Simulation summary

r2SCAN+rVV10 run on tetragonal Tl2PbF4 in P4/nmm finished: ρ_calc = 8.94 g/cm³, cohesive energy per atom = 3.80 eV per atom
r2SCAN meta-GGA run on tetragonal UZrIr6 in P4/mmm finished: ρ_calc = 19.39 g/cm³, energy above the lowest-energy combination of other phases = 12 meV atom⁻¹, cohesive energy per atom = 7.50 eV per atom, electronic DOS g(EF) = 0.41 per eV per atom
r2SCAN+rVV10 run on PbScO2F in Cmcm finished: ρ_calc = 7.30 g/cm³, energy above the lowest-energy combination of other phases = 137 meV atom⁻¹, cohesive energy per atom = 5.63 eV per atom
r2SCAN meta-GGA run on orthorhombic MnPtSi in Pnma finished: ρ_calc = 10.63 g/cm³, energy above the lowest-energy combination of other phases = -65 meV atom⁻¹, cohesive energy per atom = 5.19 eV per atom, electronic DOS g(EF) = 0.40 per eV per atom
DFT (PBE) run on Dy3O4I in Cmcm finished: ρ_calc = 7.77 g/cm³, energy above the lowest-energy combination of other phases = 18 meV atom⁻¹
r2SCAN meta-GGA run on hexagonal LuAgSi in P-62m finished: ρ_calc = 9.12 g/cm³, energy above the lowest-energy combination of other phases = -24 meV atom⁻¹, cohesive energy per atom = 4.55 eV per atom, electronic DOS g(EF) = 0.13 per eV per atom
DFT (PBE) run on orthorhombic sodium tetrathiotantalate in Cmc21 finished: ρ_calc = 3.28 g/cm³, energy above the lowest-energy combination of other phases = 23 meV atom⁻¹, cohesive energy per atom = 4.09 eV per atom
r2SCAN meta-GGA run on rhombohedral Fe2Co2RhIr3 in R3m finished: ρ_calc = 14.16 g/cm³, energy above the lowest-energy combination of other phases = 95 meV atom⁻¹, cohesive energy per atom = 5.73 eV per atom, electronic DOS g(EF) = 0.54 per eV per atom
r2SCAN meta-GGA run on FrFeCoAs2 in P4/nmm finished: ρ_calc = 6.91 g/cm³, energy above the lowest-energy combination of other phases = 61 meV atom⁻¹, electronic DOS g(EF) = 0.53 per eV per atom
r2SCAN+U run on cubic KTl2MoF6 in Fm-3m finished: ρ_calc = 5.89 g/cm³, energy above the lowest-energy combination of other phases = 10 meV atom⁻¹; vs experiment: density = 6 g/cm³ (elpasolite, powder)
r2SCAN meta-GGA run on Sr3Zn2Al2 in Immm finished: ρ_calc = 3.58 g/cm³, energy above the lowest-energy combination of other phases = 55 meV atom⁻¹, cohesive energy per atom = 2.42 eV per atom, electronic DOS g(EF) = 0.73 per eV per atom
r2SCAN+rVV10 run on orthorhombic vanadium(III) oxybromide in Pmmn finished: ρ_calc = 4.54 g/cm³, energy above the lowest-energy combination of other phases = 16 meV atom⁻¹, cohesive energy per atom = 5.09 eV per atom; vs experiment: density = 4.53 g/cm³ (X-ray density)
r2SCAN meta-GGA run on orthorhombic Li3MnSnP3 in Pmmn finished: ρ_calc = 3.19 g/cm³, cohesive energy per atom = 3.22 eV per atom
r2SCAN meta-GGA run on Gd(OH)3 in P63/m finished: ρ_calc = 5.51 g/cm³, energy above the lowest-energy combination of other phases = -28 meV atom⁻¹, cohesive energy per atom = 4.86 eV per atom; vs experiment: density = 5.56 g/cm³
r2SCAN meta-GGA run on orthorhombic YNi in Cmcm finished: ρ_calc = 6.10 g/cm³, energy above the lowest-energy combination of other phases = -41 meV atom⁻¹, cohesive energy per atom = 4.76 eV per atom, electronic DOS g(EF) = 0.74 per eV per atom
r2SCAN+rVV10 run on La3BiSe3 in Cc finished: ρ_calc = 7.17 g/cm³, cohesive energy per atom = 5.37 eV per atom
r2SCAN+U run on cubic LaAc3Fe4O12 in Im-3m finished: ρ_calc = 8.22 g/cm³, energy above the lowest-energy combination of other phases = 26 meV atom⁻¹
optB86b-vdW run on hexagonal calcium hydroxychloride in P63mc finished: ρ_calc = 2.45 g/cm³, energy above the lowest-energy combination of other phases = -60 meV atom⁻¹
r2SCAN meta-GGA run on Sc3Zr3N2S4 in R3m finished: ρ_calc = 4.98 g/cm³, cohesive energy per atom = 6.16 eV per atom, electronic DOS g(EF) = 0.476 per eV per atom
r2SCAN meta-GGA run on orthorhombic Ti3Co4Ge3 in Imm2, nonmagnetic calculation finished: ρ_calc = 7.35 g/cm³, cohesive energy per atom = 4.98 eV per atom, electronic DOS g(EF) = 0.173 per eV per atom
DFT (PBE) run on chalcostibite CuSbS2 in Pnma, no spin finished: ρ_calc = 4.86 g/cm³, cohesive energy per atom = 3.34 eV per atom; vs experiment: CuSbS2 (chalcostibite, Pnma): density = 5.011 g/cm³ (calculated from X-ray cell)
r2SCAN+U run on trigonal Li4Fe3F12 in P312 finished: ρ_calc = 3.60 g/cm³, energy above the lowest-energy combination of other phases = 9 meV atom⁻¹
r2SCAN meta-GGA run on hexagonal ReFeP in P-62m, nonmagnetic calculation finished: ρ_calc = 12.98 g/cm³, cohesive energy per atom = 5.44 eV per atom, electronic DOS g(EF) = 0.50 per eV per atom
r2SCAN meta-GGA run on NaAgCu2Se2 in P4/nmm finished: ρ_calc = 6.41 g/cm³, energy above the lowest-energy combination of other phases = 66 meV atom⁻¹, cohesive energy per atom = 3.21 eV per atom